First-principles data

We ran r2SCAN+SOC on WNi5Al4 in P4/mmm (+3% biaxial strain in the (001) plane) and found that its DOS near E_F (about ±0.2 eV) is 0.603 states/eV per atom. When RuCoNiCu2Al5 in Amm2 (-2.4% [001] uniaxial strain) is calculated with HSE06, the DOS near E_F (about ±0.2 eV) is 0.195 states/eV per atom, the spin polarisation in the vicinity of the Fermi level is 12.82 % and the maximum local spin moment is 1.353 μ_B. We ran vdW-DF on Sn3S2Se2Te2 in P3m1 and found that its DOS near E_F (about ±0.2 eV) is 0.327 states/eV per atom. We ran r²SCAN on CaScAu2Ge2 in P-3m1 and found that its DOS near E_F (about ±0.2 eV) is 0.437 states/eV per atom. When Hf8Cr in I4/mmm is calculated with LDA, the DOS near E_F (about ±0.2 eV) is 1.489 states/eV per atom. We ran HSEsol+SOC on Nb6Mg3Ag in Amm2 and found that its DOS near E_F (about ±0.2 eV) is 0.577 states/eV per atom. We ran GGA-PBEsol on Nb5MoCo4 in P4/mmm and found that its DOS near E_F (about ±0.2 eV) is 1.121 states/eV per atom. When SrIr2O6 in P-31m (+2.25% uniaxial strain along [0001]) is calculated with TASK, the DOS near E_F (about ±0.2 eV) is 0.509 states/eV per atom, the spin polarisation in the vicinity of the Fermi level is 50.45 % and the maximum local spin moment is 0.598 μ_B. We ran r²SCAN on Cd3N2 in R-3c and found that its DOS near E_F (about ±0.2 eV) is 0.113 states/eV per atom. When Fe4PtPd2Ni3 in P4mm is calculated with BLYP, the DOS near E_F (about ±0.2 eV) is 0.811 states/eV per atom, the spin polarisation in the vicinity of the Fermi level is -50.72 % and the maximum local spin moment is 2.759 μ_B. When PdNiAuIn in Pmmm is calculated with PBEsol+SOC, the DOS near E_F (about ±0.2 eV) is 0.275 states/eV per atom. When Hf2RuIr in Fm-3m is calculated with LDA, the DOS near E_F (about ±0.2 eV) is 0.833 states/eV per atom, the mean Fermi velocity ⟨v_F⟩ is 4.234 10⁵ m/s, the C11 is 213.4 GPa, the C12 is 240.1 GPa and the C44 is 83.12 GPa. When Cu6InSn in P-6m2 (on the lattice of Ag6InSn) is calculated with r²SCAN, the DOS near E_F (about ±0.2 eV) is 0.360 states/eV per atom. We ran r²SCAN on CaBe2Ge2-type YIr2Si2 and found that its DOS near E_F (about ±0.2 eV) is 0.467 states/eV per atom. We ran HSE06 on Pt2ZnGe2 in P-3m1 and found that its DOS near E_F (about ±0.2 eV) is 0.247 states/eV per atom. When Ti3NbAl2N2 in P3m1 is calculated with AM05, the DOS near E_F (about ±0.2 eV) is 0.459 states/eV per atom. We ran r2SCAN+D3(BJ) on VTi2S2Se4 in P3m1 and found that its DOS near E_F (about ±0.2 eV) is 0.125 states/eV per atom, its spin polarisation in the vicinity of the Fermi level is 50.53 % and its maximum local spin moment is 1.191 μ_B. We ran r²SCAN on Sr3Ga2SnGe in Imm2 and found that its DOS near E_F (about ±0.2 eV) is 0.260 states/eV per atom. When NbW3Mo in Fmm2 (at 2 GPa) is calculated with MS-PBEl, the DOS near E_F (about ±0.2 eV) is 0.434 states/eV per atom. We ran HSE06 on PbHgZnTe3 in I4mm (at 3 GPa) and found that its DOS near E_F (about ±0.2 eV) is 0.347 states/eV per atom. We ran HSE06 on MoNi3 in Pmmm and found that its DOS near E_F (about ±0.2 eV) is 0.530 states/eV per atom, its mean Fermi velocity ⟨v_F⟩ is 5.040 10⁵ m/s, its polycrystalline shear modulus in the Voigt-Reuss-Hill approximation is 101.1 GPa, its VRH-averaged elastic modulus E is 266.3 GPa, its relative energy vs. the Pmmn polymorph is 94.13 meV atom⁻¹ and its polycrystalline Poisson's ratio ν (Hill average) is 0.317. We ran GGA-PBEsol on CoCu3Al6 in P3m1 (-1% [1-100] uniaxial strain) and found that its DOS near E_F (about ±0.2 eV) is 0.192 states/eV per atom, its ΔE vs. the undeformed cell is 0.901 meV atom⁻¹ and its applied uniaxial stress (σ > 0 for tension) is -1.956 GPa. When MnFe3PtNi3 in Cm (applied [010]–[001] shear of +1.2%) is calculated with r²SCAN (remark: not the ground state), the DOS near E_F (about ±0.2 eV) is 0.875 states/eV per atom, the spin polarisation in the vicinity of the Fermi level is -66.22 % and the maximum local spin moment is 3.708 μ_B. We ran vdW-DF-C09 on Sc2PtCu2 in I4/mmm and found that its DOS near E_F (about ±0.2 eV) is 0.390 states/eV per atom.